Computed values

1. Ge(111) with a monolayer of H (one on each outermost Ge atom), etch step (*Ge)2GeF2 → the surface without it + GeF2(g) (GeF2 leaving; once the site has reacted with 1 HF), 1.25 nm² surface cell: r2SCAN+rVV10 (remark: the saddle covers only part of the step; the saddle may be that of another motion) Ge-Ge distance at the transition state (a bond that the reaction breaks, shorter of two) 2.97 Å, Ge-Ge distance at the transition state (a bond that the reaction breaks, longer of two) 3.61 Å